Computed values

- clean (110) surface of molybdenum, band of the symmetric stretch of H bonded to Mo and Si (mixed with the antisymmetric stretch of H bonded to Mo and Si; one mode per cell) at the reacting site before the step SiH2* → SiH* + H* (earlier: SiH4 dissociates at its bond to H, then the fragment gives H to the face), simulation cell of 1.1 nm²: DFT (PBEsol) (remark: such values missed their lab check in r2SCAN+rVV10) wave number (harmonic) 1560 cm-1
- 4H-SiC, (C<sub>i</sub>–S<sub>C</sub>) defect complex, 4H polytype, charge +1, C1 symmetry, local vibrational mode: the 2nd highest of 2 found about its light atoms, mainly a stretch of Si-C: HSE06 at r2SCAN's lattice (remark: may lie within the host's longitudinal optical band) wave number within the harmonic approximation 987 cm-1
- (NH<sub>2</sub> + H)/AlN(10-10) at full coverage (one NH<sub>2</sub> atop each surface Al, one H atop each surface N), band of the scissor of NH2 bonded to Al (mixed with the scissor of NH2 bonded to Hf; 4 modes per cell) at the reacting site before the step N-H* + N-Hf(NH2)3* → (N)2Hf(NH2)2* + NH3 (earlier: HfCl4 binds at N-H and loses Cl as HCl, then NH3 replaces the grafted group's Cl with NH2, releasing HCl (three times)), simulation cell of 0.9 nm²: r2SCAN+rVV10 intensity-weighted ⟨ν̃_harm⟩ 1563 cm-1, vibrational wavenumber in the harmonic approximation with hydrogen exchanged for deuterium 1158 cm-1
- hydroxylated α-cristobalite SiO<sub>2</sub>(101) (single silanols, 4.9 OH/nm²), band of the antisymmetric C-H stretch of CH3 bonded to O (6 modes per cell) at the reacting site before the step O-Hf(OMe)3* + H2O → O-Hf(OH)(OMe)2* + MeOH (earlier: Hf(OMe)4 monomer binds at O-H and loses OMe as MeOH), simulation cell of 1.6 nm²: rev-vdW-DF2 (remark: such values missed their lab check in r2SCAN+rVV10) intensity-weighted ⟨ν̃_harm⟩ 2975 cm-1
- amorphous Al<sub>2</sub>O<sub>3</sub> with 7.2 OH/nm², band of the bend of OH bonded to two Al (the 3rd highest in wavenumber of 3 such; one mode per cell) at the reacting site before the step O-H* + HfCl4 → O-HfCl3* + HCl, simulation cell of 1.1 nm²: r2SCAN+rVV10 (remark: such values missed their lab check in r2SCAN+rVV10; one small patch, and a learned potential made the glass; other bonds also changed, which the equation doesn't show; less sure, as it couples to atoms that were held) wave number (harmonic) 698 cm-1, vibrational wavenumber in the harmonic approximation with hydrogen exchanged for deuterium 543 cm-1
- clean (111) surface of iridium, band of the Zn-C stretch of CH2 bonded to C and Zn (one mode per cell) at the reacting site after the step ZnEt2 → ZnEt* + Et*, simulation cell of 1.0 nm²: r2SCAN+rVV10 (remark: such values missed their lab check in r2SCAN+rVV10; noisy force constants; the product may have lower forms) wave number (harmonic) 524 cm-1, vibrational wavenumber in the harmonic approximation with hydrogen exchanged for deuterium 480 cm-1
- clean (0001) surface of ruthenium, band of the C-C stretch of CH bonded to two C and Ru (mixed with the bend of CH bonded to two C and Ru; the highest in wavenumber of 4 such; one mode per cell) at the reacting site after the step C5H5* → C5H4* + H* (earlier: Cp is adsorbed alone), simulation cell of 1.0 nm²: rev-vdW-DF2 (remark: such values missed their lab check in r2SCAN+rVV10; the product may have lower forms) wave number (harmonic) 1354 cm-1
- β-Si<sub>3</sub>N<sub>4</sub>(0001) (NH<sub>2</sub>: 6.0 nm⁻², NH: 6.0 nm⁻²), band of the Si-N stretch of NH2 bonded to Si (mixed with the motion of the slab's own bonds; 2 modes per cell) at the reacting site after the step N-H* + RuCp2 → N-Ru(C5H5)* + CpH, simulation cell of 1.5 nm²: r2SCAN+rVV10 (remark: such values missed their lab check in r2SCAN+rVV10; the product may have lower forms) intensity-weighted ⟨ν̃_harm⟩ 862 cm-1, vibrational wavenumber in the harmonic approximation with hydrogen exchanged for deuterium 815 cm-1
- hydroxylated (-111) surface of monoclinic HfO<sub>2</sub> with 2.3 terminal OH/nm² and 2.3 bridging OH/nm², band of the bend of SiH bonded to Hf and two O (mixed with the antisymmetric Hf-O stretch of O bonded to three Hf and Si; wag of H bonded to Hf and Si; one mode per cell) at the reacting site after the step O-H* + SiH3(NSi2H6) → O-SiH3* + disilazane, simulation cell of 1.3 nm²: DFT (PBEsol) (remark: such values missed their lab check in r2SCAN+rVV10; the product may have lower forms; less sure, as it couples to atoms that were held) wave number (harmonic) 649 cm-1
- wurtzite GaN (space group P6<sub>3</sub>mc), (N<sub>i</sub>–Al<sub>Ga</sub>) defect complex, charge 0, C1 symmetry, local vibrational mode: the 2nd highest of 6, shared by the defect's Al and N: PBEsol at r2SCAN's lattice wave number within the harmonic approximation 794 cm-1
- H–Ge(111) (one Ge–H bond per surface Ge), band of the Ge-H stretch of GeH bonded to three Ge (4 modes per cell) at the reacting site after the step Ge-H* + MoO2Cl2 → Ge-MoO2Cl* + HCl, simulation cell of 1.2 nm²: r2SCAN+rVV10 (remark: the product may have lower forms) intensity-weighted ⟨ν̃_harm⟩ 2070 cm-1, anharmonic vibrational frequency in the Morse approximation 1991 cm-1, vibrational wavenumber in the harmonic approximation with hydrogen exchanged for deuterium 1473 cm-1
- cubic diamond (C), (C<sub>i</sub>–Ge<sub>C</sub>) defect complex, charge -2, Cs symmetry, further mode above the host's phonon bands: the highest of 3 calculated, largest on a C with 3 C and 1 Ge as neighbours: r2SCAN meta-GGA (remark: the defect has a further local mode, which wasn't calculated) wave number within the harmonic approximation 2017 cm-1
- W(110)-(2×1)-O with O in threefold hollows at half-monolayer coverage, band of the antisymmetric deformation of CH3 bonded to N (mixed with the umbrella of CH3 bonded to N; 4 modes per cell) at the reacting site after the step SiMe3(NMe2) → SiMe3* + NMe2*, simulation cell of 1.1 nm²: DFT (PBEsol) (remark: such values missed their lab check in r2SCAN+rVV10; the product may have lower forms) intensity-weighted ⟨ν̃_harm⟩ 1406 cm-1
- Si(100)-(2×1), with one H on each dimer atom, gain peak (mostly the symmetric C-H stretch of CH3 bonded to O) in the infrared difference spectrum (after less before, reacting groups only, field normal to the surface, 20 cm-1 line width) of the step Si-H* + Hf(OMe)4 → Si-Hf(OMe)3* + MeOH, 1.2 nm² cell: r2SCAN+rVV10 (remark: the product may have lower forms) wave number (harmonic) 2984 cm-1
- amorphous InGaZnO<sub>4</sub> with 6.9 OH/nm², band of the C-C stretch of CH3 bonded to C (mixed with the rock of CH3 bonded to C; the higher in wavenumber of 2 such; one mode per cell) at the reacting site after the step O-AlMe(OiPr)* + H2O → O-Al(OH)(OiPr)* + CH4 (earlier: AlMe2(OiPr) monomer binds at O-H and loses Me as CH4), simulation cell of 1.2 nm²: rev-vdW-DF2 (remark: such values missed their lab check in r2SCAN+rVV10; one small patch, and a learned potential made the glass; the product may have lower forms) wave number (harmonic) 1130 cm-1
- wurtzite ZnO (space group P63mc), Na on Zn's site next to interstitial Li, charge 0, Cs symmetry, local vibrational mode: the highest of 2: r2SCAN meta-GGA (remark: its lab check passed, but had no case like this; the structure may be metastable in r2SCAN) wave number within the harmonic approximation 666 cm-1, harmonic vibrational wavenumber after ⁷Li → ⁶Li substitution of the defect Li atom 701 cm-1
- zincblende InP (space group F-43m), (P<sub>In</sub>–Be<sub>In</sub>) defect complex, charge +1, Cs symmetry, local vibrational mode: the 2nd highest of 14 found about its light atoms: r2SCAN meta-GGA (remark: further local modes may be missing; the cell may be too small) wave number within the harmonic approximation 461 cm-1, vibrational wavenumber in the harmonic approximation using a cell with 64 sites and a single k point 471 cm-1
- cubic Y<sub>2</sub>O<sub>3</sub>, (O<sub>i</sub>–Hf<sub>Y</sub>) defect complex, charge -2, C1 symmetry, local vibrational mode: the 2nd highest of 3: HSE06 at r2SCAN's lattice (remark: its lab check passed, but had no case like this; may lie within the host's longitudinal optical band) wave number within the harmonic approximation 640 cm-1
- O-capped TiN(111), 1 ML O at next-layer N sites, H on one O in three, band of the Mo-Cl stretch of Cl bonded to Mo (mixed with the motion of the slab's own bonds; one mode per cell) at the reacting site after the step O-H* + MoO2Cl2 → O-MoO2Cl* + HCl, simulation cell of 0.9 nm²: DFT (PBEsol) (remark: such values missed their lab check in r2SCAN+rVV10; an idealized termination; the product may have lower forms) wave number (harmonic) 435 cm-1
- clean Si<sub>0.5</sub>Ge<sub>0.5</sub>(001)-2×1 slab, band of the rock of SiH3 bonded to Si (2 modes per cell) at the reacting site after the step Si2H6(g) → Si2H5* + H* (at the two atoms of one dimer (bare Si and bare Si)), simulation cell of 2.5 nm²: DFT (PBEsol) (remark: the product may have lower forms) intensity-weighted ⟨ν̃_harm⟩ 482 cm-1
- clean (111) surface of aluminum, band of the Mo-Cl stretch of Cl bonded to Mo (mixed with the Al-Cl stretch of Cl bonded to Al and Mo; one mode per cell) at the reacting site after the step MoO2Cl2 → MoO2Cl* + Cl*, simulation cell of 1.1 nm²: r2SCAN+rVV10 (remark: such values missed their lab check in r2SCAN+rVV10; the product may have lower forms) wave number (harmonic) 382 cm-1
- zinc-blende ZnS(110), with one H2S for each top Zn, a third of them split into SH and H, band of the S-H stretch of hydrogen-bonded SH2 bonded to Zn (the lower in wavenumber of 2 such; one mode per cell) at the reacting site before the step S-H* + HfCl4 → S-HfCl3* + HCl, 1.2 nm² cell: r2SCAN+rVV10 wave number (harmonic) 2092 cm-1, vibrational wavenumber in the harmonic approximation with hydrogen exchanged for deuterium 1506 cm-1
- bare Rh(111), band of the symmetric Rh-C stretch of C bonded to O and three Rh (mixed with the skeletal bend at Rh bonded to C and 9 Rh; motion of the slab's own bonds; one mode per cell) at the reacting site after the step CoCp(CO)2 → Co(C5H5)(CO)* + CO*, 1.0 nm² cell: rev-vdW-DF2 (remark: such values missed their lab check in r2SCAN+rVV10; the product may have lower forms) wave number (harmonic) 381 cm-1
- rutile TiO<sub>2</sub> (space group P4<sub>2</sub>/mnm), (H<sub>i</sub>–Va<sub>Ti</sub>) defect complex, charge -3, Cs symmetry, local vibrational mode: the 2nd highest of 2, a bend or wag of H across its bond to O: PBEsol at r2SCAN's lattice (remark: the perfect host has unstable modes in r2SCAN) wave number within the harmonic approximation 938 cm-1
- hydroxylated MgO(111), with 13.1 bridging OH per nm², band of the O-H stretch of OH bonded to three Mg (9 modes per cell) at the reacting site before the step O-H* + Hf(NMe2)4 → O-Hf(NMe2)3* + HNMe2, simulation cell of 0.9 nm²: DFT (PBEsol) (remark: such values missed their lab check in r2SCAN+rVV10) intensity-weighted ⟨ν̃_harm⟩ 3823 cm-1
- clean (111) surface of copper, band of the symmetric Mo-C stretch of C bonded to Mo and O (mixed with the skeletal bend at C bonded to Mo and O; one mode per cell) at the reacting site after the step Mo(CO)6 → Mo(CO)5* + CO*, simulation cell of 0.9 nm²: r2SCAN+rVV10 (remark: such values missed their lab check in r2SCAN+rVV10; the product may have lower forms) wave number (harmonic) 457 cm-1
- monoclinic ZrO2 (space group P21/c), Ge on Zr's site next to Si on Zr's site, charge +1, C1 symmetry, local vibrational mode: the 3rd highest of 3: HSE06 at r2SCAN's lattice (remark: its lab check passed, but had no case like this; may lie within the host's longitudinal optical band) wave number within the harmonic approximation 842 cm-1